Simulation summary

crystal; system; theory; remark; ¹¹⁵In NMR quadrupolar coupling parameter C_Q [MHz]; quadrupolar asymmetry parameter η_Q
amorphous InGaZnO4 cooled from the melt at 270 K/ps; "In atom (bonded to 5 O; 3.24 Å from the defect) at interstitial H (charge +1; as a hydroxyl; nearest metals Ga at 2.5 Å, In at 2.7 Å, Zn at 3.0 Å, In at 3.2 Å and Ga at 3.6 Å)"; r2SCAN meta-GGA; "such values missed their lab check, which had only other elements; a learned potential made the glass"; 304; 0.48